Computed values

Calculations on a defect pair of a nitrogen-on-oxygen substitution and an aluminum-on-silicon substitution in zirconium orthosilicate (space group I41/amd) (minimum-energy configuration at every charge state) with HSE06 (remark: not checked against measurements) yield an Ω_rel for q = +3 with EF at the valence-band maximum of 8.3 Å^3 and a V_rel (q = +3, EF = CBM) of 21.6 Å^3.
Calculations on gaseous AsCl2(NiPr2) (name: dichloro(diisopropylamino)arsine) with G0W0@ωB97X-D3(BJ)//ωB97X-D3(BJ) yield a binding energy of the occupied level numbered 7 from the HOMO, degenerate sets counted once of 12.5 eV, a binding energy of the occupied level numbered 8 from the HOMO, degenerate sets counted once of 12.7 eV, a binding energy of the occupied level numbered 9 from the HOMO, degenerate sets counted once of 13.0 eV, a binding energy of the occupied level numbered 10 from the HOMO, degenerate sets counted once of 13.3 eV, a binding energy of the occupied level numbered 11 from the HOMO, degenerate sets counted once of 13.7 eV and a binding energy of the occupied level numbered 12 from the HOMO, degenerate sets counted once of 13.8 eV.
With rev-vdW-DF2//r²SCAN+rVV10, we obtain for the reaction F(g) → F(surface) on Ru(10-10) surface carrying 2.2 adsorbed fluorine atoms per nm², with no termination before adsorption (in-plane supercell area: 0.92 nm2) (remark: r2SCAN+rVV10 missed its lab check; not fully relaxed; r2SCAN+rVV10's magnetism here may be an artefact) a coverage-averaged reaction energy, 0 → this coverage of -4.54 eV.
With transition-state theory on r²SCAN+rVV10, we obtain for the etch step (*Si)(*SiH)2SiI + I(g) → (*SiH)2SiI2 + *Si• (I• breaking the Si-Si back bond) on Si(110) covered by 1 ML H (one per top Si atom) (in-plane supercell area: 1.25 nm2) (remark: this method missed its lab check on barriers; semilocal DFT tends to lower or remove radicals' barriers; without the halogen atom's spin-orbit coupling) a log10 of the gas-surface reaction rate per open site in s⁻¹ at 1 Torr and 250 °C, gas phase as the initial state of 2.1 and a log10 of the gas-surface reaction rate per open site in s⁻¹ at 1 Torr and 600 °C, gas phase as the initial state of 3.1.